Calculated properties

Cl₁₄Mn₃Na₆ (P3, no. 143) / r2SCAN+U+rVV10 / electron density of states mass 15 m_e / effective density of conduction states at 300 K 1.4e+21 per cm³ / distance to the next conduction band of its spin 0.00 eV / distance to the conduction bottom of the other spin 1.77 eV / hole mass 15 m_e / hole density of states mass 9.1 m_e
Rb4NpPu3S8 (R-3m) / r2SCAN+rVV10 / electron density of states mass 14 m_e / effective density of conduction states at 300 K 1.4e+21 per cm³ / distance to the next conduction band of its spin 0.00 eV / distance to the conduction bottom of the other spin 0.81 eV / hole mass 1.9 m_e / hole density of states mass 1.4 m_e
Co₃O₈Te (P6₃mc, no. 186) / r2SCAN+U / electron density of states mass 5.3 m_e / effective density of conduction states at 300 K 3e+20 per cm³ / distance to the next conduction band of its spin 0.00 eV / distance to the conduction bottom of the other spin 1.56 eV / hole mass 3.0 m_e / hole density of states mass 7.5 m_e
Ge₂K₃NaZn₂ (Pm, no. 6) / r²SCAN / electron density of states mass 0.94 m_e / effective density of conduction states at 300 K 2.3e+19 per cm³ / distance to the next conduction band 0.37 eV / hole mass 1.0 m_e / hole density of states mass 1.3 m_e / effective density of valence states at 300 K 3.6e+19 per cm³
LaNaO₈Se₂ (P1̄, no. 2) / r²SCAN / electron density of states mass 0.63 m_e / effective density of conduction states at 300 K 1.3e+19 per cm³ / distance to the next conduction band 0.57 eV / hole mass 5.4 m_e / hole density of states mass 5.9 m_e / effective density of valence states at 300 K 3.6e+20 per cm³
NH4Ga(NH3)F4 (C2/m) / r2SCAN+rVV10 / electron density of states mass 0.51 m_e / effective density of conduction states at 300 K 9.1e+18 per cm³ / distance to the next conduction band 2.75 eV / hole mass 4.0 m_e / hole density of states mass 10 m_e / effective density of valence states at 300 K 8.5e+20 per cm³
Cs₂PO₃F (cesium monofluorophosphate) (Pnma, no. 62) / r²SCAN / electron density of states mass 0.46 m_e / effective density of conduction states at 300 K 7.7e+18 per cm³ / distance to the next conduction band 1.00 eV / hole mass 13 m_e / hole density of states mass 11 m_e / effective density of valence states at 300 K 8.9e+20 per cm³
Mg2CoN2 (C2/m) / r²SCAN / electron density of states mass 5.1 m_e / effective density of conduction states at 300 K 2.9e+20 per cm³ / distance to the next conduction band of its spin 0.11 eV / hole mass 9.2 m_e / hole density of states mass 14 m_e / effective density of valence states at 300 K 1.3e+21 per cm³
GaC₅NH₅I₃ (P1̄, no. 2) / r2SCAN+rVV10 / electron density of states mass 9.8 m_e / effective density of conduction states at 300 K 7.7e+20 per cm³ / distance to the next conduction band 0.03 eV / hole mass 7.7 m_e / hole density of states mass 10 m_e / effective density of valence states at 300 K 8.2e+20 per cm³
BaCaCoO₄ (P2₁/m, no. 11) / r2SCAN+U / electron density of states mass 28 m_e / effective density of conduction states at 300 K 3.8e+21 per cm³ / distance to the next conduction band of its spin 0.00 eV / hole mass 27 m_e / hole density of states mass 19 m_e / effective density of valence states at 300 K 2e+21 per cm³
O₆SnSr₂Ti (Fm3̄m, no. 225) / r²SCAN / electron density of states mass 16 m_e / effective density of conduction states at 300 K 1.6e+21 per cm³ / distance to the next conduction band 0.00 eV / hole mass 1.8 m_e / hole density of states mass 5.3 m_e / effective density of valence states at 300 K 3.1e+20 per cm³
Br₅Cs₂FRe (I4mm, no. 107) / r2SCAN+rVV10 / electron density of states mass 10 m_e / effective density of conduction states at 300 K 8.4e+20 per cm³ / distance to the next conduction band of its spin 0.15 eV / hole mass 3.3 m_e / hole density of states mass 4.0 m_e / effective density of valence states at 300 K 2e+20 per cm³
Ba2Ni(BO3)2 (R-3m) / r2SCAN+U / electron density of states mass 4.2 m_e / effective density of conduction states at 300 K 2.2e+20 per cm³ / distance to the next conduction band of its spin 0.19 eV / hole mass 1.9 m_e / hole density of states mass 2.2 m_e / effective density of valence states at 300 K 8e+19 per cm³
Cs4KCuO2S (P4/mmm) / r2SCAN+rVV10 / electron density of states mass 0.73 m_e / effective density of conduction states at 300 K 1.6e+19 per cm³ / distance to the next conduction band 0.99 eV / hole mass 2.7 m_e / hole density of states mass 8.7 m_e / effective density of valence states at 300 K 6.4e+20 per cm³
F₈HgNa₂Pd (P2/m, no. 10) / r²SCAN / electron density of states mass 12 m_e / effective density of conduction states at 300 K 1.1e+21 per cm³ / distance to the next conduction band 0.00 eV / hole mass 2.4 m_e / hole density of states mass 4.0 m_e / effective density of valence states at 300 K 2e+20 per cm³
MgGeO3 (Pmma) / r²SCAN / electron density of states mass 0.36 m_e / effective density of conduction states at 300 K 5.4e+18 per cm³ / distance to the next conduction band 1.48 eV / hole mass 2.5 m_e / hole density of states mass 3.0 m_e / effective density of valence states at 300 K 1.3e+20 per cm³
CdNpO₆Ti (P3̄1c, no. 163) / r²SCAN / electron density of states mass 1.8 m_e / effective density of conduction states at 300 K 6e+19 per cm³ / distance to the next conduction band of its spin 0.09 eV / distance to the conduction bottom of the other spin 0.13 eV / hole mass 30 m_e / hole density of states mass 18 m_e
CuKNpS₃ (Cmcm, no. 63) / r²SCAN / electron density of states mass 4.2 m_e / effective density of conduction states at 300 K 2.2e+20 per cm³ / distance to the next conduction band of its spin 0.00 eV / distance to the conduction bottom of the other spin 0.67 eV / hole mass 3.0 m_e / hole density of states mass 4.0 m_e
Ac₃O₈PuRb₃ (R3̄m, no. 166) / r²SCAN / electron density of states mass 7.4 m_e / effective density of conduction states at 300 K 5.1e+20 per cm³ / distance to the next conduction band of its spin 0.05 eV / distance to the conduction bottom of the other spin 0.67 eV / hole mass 4.5 m_e / hole density of states mass 3.9 m_e
Ag₄Ni₃O₁₀Sb₂ (C2/m, no. 12) / r2SCAN+U / electron density of states mass 0.45 m_e / effective density of conduction states at 300 K 7.5e+18 per cm³ / distance to the next conduction band of its spin 1.58 eV / hole mass 1.7 m_e / hole density of states mass 2.4 m_e / effective density of valence states at 300 K 9.6e+19 per cm³
O₆RuSbSr (P312, no. 149) / r²SCAN / electron density of states mass 8.2 m_e / effective density of conduction states at 300 K 5.9e+20 per cm³ / distance to the next conduction band of its spin 0.27 eV / hole mass 8.6 m_e / hole density of states mass 11 m_e / effective density of valence states at 300 K 9.4e+20 per cm³
Ca3Ge3Mo2O12 (Ia-3d) / r2SCAN+U / electron density of states mass 0.48 m_e / effective density of conduction states at 300 K 8.3e+18 per cm³ / distance to the next conduction band of its spin 0.96 eV / hole mass 5.3 m_e / hole density of states mass 7.5 m_e / effective density of valence states at 300 K 5.1e+20 per cm³
AlCr₃Mn₂S₈ (R3̄m, no. 166) / r²SCAN / electron density of states mass 5.8 m_e / effective density of conduction states at 300 K 3.5e+20 per cm³ / distance to the next conduction band of its spin 0.04 eV / hole mass 2.5 m_e / hole density of states mass 4.0 m_e / effective density of valence states at 300 K 2e+20 per cm³
H₆NaRhSr (F4̄3m, no. 216) / r²SCAN / electron density of states mass 1.1 m_e / effective density of conduction states at 300 K 3e+19 per cm³ / distance to the next conduction band 2.90 eV / hole mass 43 m_e / distance to the next valence band 0.00 eV